Calculated properties

compound  symmetry  method  calculated band gap [eV]
ZrTaCSn  P3m1  PBEsol  0.00